Calculated properties

orthorhombic indium orthophosphate (space group Cmmm, no. 65), shear strain of +1.8% between the [010] and [100] directions | DFT-PBEsol | theoretical smallest direct gap 1.107 eV
tetragonal MgCdSi₂As₄ (space group I4̄, no. 82) | DFT-r2SCAN | theoretical band gap 1.58 eV
tetragonal K₂InF₅ (space group P4/mmm, no. 123) | DFT-HSE06 (remark: doubtful) | hole mass (harmonic mean over directions) 4.051 m_e
Sr4SbCl5 (space group Immm) | DFT-r2SCAN (remark: doubtful) | hole mass (harmonic mean over directions) 0.604 m_e
hexagonal Mn3Ge (space group P63/mmc), -1.2% biaxial strain in the (11-20) plane | DFT-PBEsol (remark: without LO-TO splitting) | highest zone-center phonon frequency 322 cm-1
full-Heusler TiRu₂Sn | DFT (LDA) | volume 14.7 Å³/atom
orthorhombic MgCdZn₃Se₅ (space group Imm2, no. 44) | DFT-PBEsol | lowest optical phonon at the zone centre (negative if imaginary) 37.11 cm⁻¹
cubic ZrMnZn₄ (space group F4̄3m, no. 216) | SCAN+rVV10 | net magnetic moment 0.21 μB/atom
Ba2InBiO6 (space group Fm-3m) | DFT-HSE06 | theoretical smallest direct gap 1.013 eV
monoclinic Ba₂SrCaS₄ (space group P2/m, no. 10) | DFT-HSE06 | shortest distance from S to its first shell of neighbours 2.963 Å | longest distance from S to its first shell of neighbours 3.180 Å
La2NiPtZn (space group Cm) | optPBE-vdW | volume 22.3 Å³/atom
rhombohedral SrCu₄Sb₂ (space group R3̄m, no. 166) | DFT-HSE06 | formation energy -0.38 eV/atom
trigonal SnSc₄Se₇ (space group P3̄m1, no. 164) | HISS | theoretical band gap 1.40 eV
tetragonal WPd₂Ag (space group P4/mmm, no. 123) | DFT-HSE06 (remark: without LO-TO splitting) | highest zone-center phonon frequency 214 cm-1
monoclinic CuTe₂S (space group Cm, no. 8) | DFT-r2SCAN | formation energy -0.01 eV/atom
tetragonal Y₂PtCu (space group P4/mmm, no. 123) | DFT-HSE06 | formation energy -0.82 eV/atom
V2MoMn (space group F-43m) | HSE03 (remark: without LO-TO splitting) | highest zone-center phonon frequency 323 cm-1
ScMg3 (space group P63/mmc) | DFT-HSE06 | volume 23.0 Å³/atom
tetragonal MnRuZn₄ (space group P4/mmm, no. 123) | DFT-HSE06 (remark: doubtful: the cell isn't fully relaxed) | net magnetic moment 0.81 μB/atom
Al6N2P2SbAs (space group P1) | r2SCAN+SOC (remark: doubtful: it includes the strain energy of another functional's geometry) | formation energy -0.67 eV/atom
tetragonal Sc₂NbZn (space group P4/mmm, no. 123), (100) plane strained biaxially by -3.6% | DFT-r2SCAN | volume 18.7 Å³/atom
tetragonal In₂TeN (space group P4/mmm, no. 123) | DFT-HSE06 | theoretical band gap 0.00 eV
tetragonal Y₆Co₄NiPd (space group I4/mmm, no. 139) | HISS | theoretical band gap 0.00 eV
monoclinic InAuI₂ (space group C2/m, no. 12) | PBEsol+D3(BJ) (remark: without LO-TO splitting) | highest zone-center phonon frequency 192 cm-1
rhombohedral TiAlO₃ (space group R3̄, no. 148), (0001)-plane biaxial strain: +1%, cell clamped out of plane | MACE-MPA-0 (machine-learned potential) (remark: without LO-TO splitting) | highest zone-center phonon frequency 670 cm-1
orthorhombic Sr₃CaS₄ (space group Cmmm, no. 65) | DFT-r2SCAN | density 3.381 g/cm³ | mean distance to the nearest neighbour 2.954 Å | lattice constant a 8.431 Å | lattice constant b 11.92 Å | lattice constant c 4.215 Å | mean distance from S to its 6 nearest neighbours 2.981 Å
orthorhombic HfZr₂C (space group Cmmm, no. 65) | MACE-MPA-0 (machine-learned potential) | formation energy -0.38 eV/atom
AlBNP (space group Pmc21) | vdW-DF2 | volume 12.4 Å³/atom
trigonal Ba₂SeH₂ (space group P3̄m1, no. 164), pressurized to 8 GPa | mBEEF | volume 23.3 Å³/atom
monoclinic Ir₂CoNi (space group C2/m, no. 12), +1.5% axial strain along [100] at fixed cross-section | DFT-PBEsol | density of states within about 0.2 eV of the Fermi level 1.368 states/eV per atom | mean Fermi velocity 3.254 10⁵ m/s | spin polarisation near the Fermi level -12.17 % | largest spin moment on one atom 1.584 μB | energy relative to the unstrained cell 4.341 meV/atom | uniaxial stress, positive in tension 7.216 GPa
L12 VPd₃, (111) plane strained biaxially by +2.4% | SCAN+rVV10 (remark: not the ground state) | density of states within about 0.2 eV of the Fermi level 1.160 states/eV per atom | mean Fermi velocity 2.317 10⁵ m/s | spin polarisation near the Fermi level 78.88 % | largest spin moment on one atom 1.626 μB | energy relative to the unstrained cell 17.03 meV/atom | mean in-plane stress, positive in tension 8.002 GPa
tetragonal AgCd₂AlSe₄ (space group I4̄2m, no. 121) | DFT (LDA) | mean electron effective mass 0.08 m_e